Calculated properties

According to WC, ZnMg3Cl8 (space group C2) (remark: doubtful: it includes the strain energy of another functional's geometry) has an alloy formation enthalpy from the I-42d parent compounds ZnCl2 and MgCl2 of 0.977 meV/atom.
According to HSE06, Zn3MgCl8 (space group C2) (remark: doubtful: it includes the strain energy of another functional's geometry) has an alloy formation enthalpy from the I-42d parent compounds ZnCl2 and MgCl2 of 0.690 meV/atom.